DFT results

Compound	Symmetry	Functional	Result
orthorhombic CaNi2P4	Fddd, orthorhombic	DFT (PBEsol)	density of electronic states g(E) within roughly 0.4 eV on either side of the Fermi level 0.385 states/eV per atom; Voigt–Reuss–Hill shear modulus 43.31 GPa; Young's modulus (Voigt–Reuss–Hill average) 115.8 GPa; Poisson's ratio from the Hill-averaged bulk and shear moduli 0.336; polycrystalline longitudinal sound velocity 6.469 km s⁻¹; transverse elastic wave velocity in the polycrystal 3.213 km s⁻¹
rhombohedral CaGa2SnO6	R-3, rhombohedral	GW (G0W0@r2SCAN)	theoretical VBM–CBM gap 5.42 eV